Calculated properties

SrMn2Sb2 in No. 109
functional: DFT (r2SCAN)
ΔH_f: -0.66 eV/atom

SnCl2 in No. 225
functional: r2SCAN+rVV10
ΔH_f: -1.15 eV/atom
measured: SnCl2 (Pnma): formation enthalpy -325 kJ/mol (298 K)

Bi4TeSe2 in No. 166
functional: r2SCAN+D4
ΔH_f: -0.25 eV/atom

LaLu2Pt2 in No. 62
functional: DFT (PBEsol)
ΔH_f: -0.96 eV/atom

Tl2MgSe2 in No. 164
functional: r2SCAN+rVV10
ΔH_f: -0.81 eV/atom

MnRhGe in No. 189
functional: DFT (r2SCAN)
ΔH_f: -0.53 eV/atom

Cu3Ga in No. 221
functional: DFT (r2SCAN)
ΔH_f: -0.10 eV/atom

Rb9K28Cl37 in No. 115
functional: r2SCAN+rVV10
ΔH_f: -2.24 eV/atom

Zn(OH)2 in No. 36
functional: r2SCAN+rVV10
ΔH_f: -1.27 eV/atom
measured: Zn(OH)2 (P212121): formation enthalpy -643.25 kJ/mol (298 K)

LuOF in Pca21
functional: DFT (r2SCAN)
ΔH_f: -4.14 eV/atom

Li3CrS2 in No. 216
functional: DFT (r2SCAN)
ΔH_f: -1.13 eV/atom

Mn3NiP4 in Pm
functional: DFT (PBE)
ΔH_f: -0.60 eV/atom

LiMnNiGe in No. 216
functional: DFT (r2SCAN)
ΔH_f: -0.26 eV/atom

CrNiSi in No. 62, without spin polarization
functional: DFT (r2SCAN)
ΔH_f: -0.21 eV/atom

NaPd3Si2 in No. 44
functional: DFT (r2SCAN)
ΔH_f: -0.63 eV/atom

Th(SO4)(SeO4) in I-4m2
functional: DFT (r2SCAN)
ΔH_f: -1.92 eV/atom

BaZnO2 in No. 122
functional: HSEsol
ΔH_f: -2.09 eV/atom

SrMgSiS4 in No. 82
functional: r2SCAN+rVV10
ΔH_f: -1.54 eV/atom

TaPd2 in Immm
functional: DFT (r2SCAN)
ΔH_f: -0.46 eV/atom

Pb2TiSnO6 in P4mm
functional: hybrid DFT (HSE06)
ΔH_f: -1.86 eV/atom

RbMnFeS3 in C2/c
functional: r2SCAN+rVV10
ΔH_f: -1.04 eV/atom

CrAsS in No. 31
functional: DFT (PBE)
ΔH_f: -0.36 eV/atom

chalcopyrite CdSiP2
functional: DFT (PBE)
ΔH_f: -0.23 eV/atom
measured: formation enthalpy -108.8 kJ/mol

GdThTe6 in No. 38
functional: r2SCAN+rVV10
ΔH_f: -1.11 eV/atom